Within PBEsol, AlGaIn₂O₆ [R3, #146] is found to have a bulk modulus B0 of 195 GPa.

Within rSCAN, the w-AlN(101̄0) surface (8.1 Å film) is found to have a computed E_gap of 2.99 eV. When bulk AlN (wurtzite, P63mc) is measured, the band gap is 5.9 eV (300 K).

Within r2SCAN, the Al₂As₅Ga₂In(010) surface [Cm, #8] (6.2 Å film) is found to have an electron affinity χ of 4.74 eV.

Within PBE, GeMg₄O₄Se₄Sn [Cm, #8] (remark: doubtful: it includes the strain energy of another functional's geometry) is found to have a formation enthalpy of -1.41 eV per atom.

GeHf₂O₈Sn [Immm, #71] was studied in r2SCAN, where its computed largest Eg near the Fermi energy equals 2.690 eV and its computed HOMO-LUMO gap equals 2.690 eV.

Within PBEsol, the AgFSeSr(100) surface [P4/nmm, #129] (8.4 Å film) is found to have an ionization potential (IP) of 3.77 eV.

Within PBE+D2, Al₃As₂Ga₅N₃Sb₃ [P3m1, #156] (remark: doubtful: it includes the strain energy of another functional's geometry) is found to have an excess enthalpy over a mechanical mixture of P3m1 Ga₅Al₃N₃As₅ and P3m1 Ga₅Al₃N₃Sb₅ of 8.236 meV per atom.

the BCTi₂(100) surface [P2₁/m, #11] (4.4 Å film) was studied in PBE, where its DOS within ~0.2 eV of EF equals 0.520 states/eV per atom.